Calculated properties

Within r2SCAN, Rh₄NiLa₂P₃ [P4̄m2, No. 115] is found to have a formation enthalpy of -1.06 eV atom⁻¹.
Within r2SCAN+rVV10, Bi₄Mg₅Sr [P3̄m1, No. 164] is found to have a formation enthalpy of -0.53 eV atom⁻¹.
RbK2CrO4 [Fmm2] was studied in r2SCAN+U, where its formation enthalpy equals -1.96 eV atom⁻¹.
C10H8Cl2Fe [C2/c] was studied in r2SCAN+rVV10, where its formation enthalpy equals 0.00 eV atom⁻¹.